InCdBiBr<sub>2</sub>Cl<sub>4</sub> (space group C2, monoclinic) / rev-vdW-DF2 (remark: doubtful: it includes the strain energy of another functional's geometry) / mixing energy relative to InCdBiCl<sub>6</sub> and InCdBiBr<sub>6</sub> in the P312 structure: -0.109 meV/atom